Simulation summary

Formula & Space group & System & Method & Remark & Result \\
\hline
BaAg$_{2}$InSe$_{4}$ & I-42m, tetragonal & - & HSE06 & - & electronic density of states near the Fermi level (within about 0.2 eV) 0.288 states/eV per atom \\
KLaGeSe$_{4}$ & P2$_{1}$, monoclinic & Ge$_\text{Se}$ (q = 0) defect (site 1 of 4), pure-element reservoirs, 28-atom supercell & LAK & doubtful: it includes the strain energy of another functional's geometry & E$_{f}$ 3.14 eV \\
copper chromium disulfide (CuCrS$_{2}$) & R3m, rhombohedral & Cr$_\text{i}$ (q = 0) defect, 28-atom supercell & PBEsol & doubtful: the moment doesn't fit the electron count, so bands are partly filled on this k-mesh & total spin magnetic moment of the cell 23.22 Bohr magnetons; maximum site-projected spin moment 2.975 Bohr magnetons \\
ZrAg2In & P4mm & (110) surface, 4.5 Å film & MS-PBEl & - & electronic density of states near the Fermi level (within about 0.2 eV) 0.909 states/eV per atom \\
SbAlTe$_{3}$(010) slab & P2$_{1}$/m, monoclinic & 4.0 Å thick & HSE12s & - & conduction band minimum below the vacuum level 3.68 eV \\
RuNi & P3m1 & (11-20) surface, 5.2 Å film & MACE-MPA-0 (machine-learned potential) & - & γ$_{surf}$ 2.58 J/m2 \\
Pb$_{5}$STe$_{4}$(010) slab & C2/m, monoclinic & 4.5 Å thick & rev-vdW-DF2 & doubtful: it includes the strain energy of another functional's geometry & γ$_{surf}$ 0.33 J/m2 \\
L21 MnCu$_{2}$Al(110) slab & - & 6.2 Å thick & MACE-MPA-0 (machine-learned potential) & - & γ$_{surf}$ 1.45 J/m2 \\